DFT results

Crystal	Space group	System	Functional	Remark	Result
MgCdTe2	#31	-	HSE	-	calculated direct gap E_g^dir 2.34 eV; calculated band gap with SOC 2.08 eV
Mg3Pd3Au2	#47	(112)-oriented surface	r²SCAN	-	surface energy 1.19 J m⁻²
Ba2Sn	#62	-	HSE	-	calculated electronic band gap 0.37 eV
YTe2	#12	-	r²SCAN	-	total magnetic moment per atom 0.00 μB/atom
Y4HfN5	#12	(101)-oriented surface	r²SCAN	-	WF 1.78 eV
AgZn7Ni8O16	#166	-	HSE	-	density ρ 6.98 g/cm^3; decomposition energy ΔE_d (compound minus competing phases) 113 meV atom⁻¹
Ba5Sc6O14	Cmc21	-	PBE0	-	average volume per atom 18.4 Å3/atom
Sc5GeS5	C2/m	-	r²SCAN	-	average volume per atom 19.8 Å3/atom
TlSb	F-43m	-	r2SCAN+rVV10	-	calculated electronic band gap 0.00 eV
K3TaS4	Pnma	-	r2SCAN+rVV10	-	E_ST (hole) 0.173 eV; hole polaron level above the VBM 0.72 eV
Co3Ga2	#123	-	r²SCAN	-	mean formation energy of a set of vacancies 0.21 eV
1T-ZrSe2	#164	(0001)-oriented surface	the study of adsorption in HSE06+D4 (starting from r2SCAN+rVV10's structures)	at this coverage	HSE06-D4 E_ad of H 1.13 eV
Hf15WO32	#1	-	r²SCAN	-	G-modulus 104 GPa; elastic modulus 268 GPa
BaAg6F12	R-3m	-	derived from HSE06, and from the study of doping limits (r2SCAN, against HSE06's band edges)	-	separation of the n-type and p-type Fermi-level pinning energies 0.90 eV
PuCo2B2	#139	-	GGA-PBEsol	-	surface energy γ of the lowest-energy face in its most stable termination 1.60 J m⁻²; WF of the most easily formed facet in its most stable termination 2.89 eV
Pt2Se3	R-3m	neutral Se vacancy	r²SCAN	-	change in net magnetic moment per vacancy 0.00 μB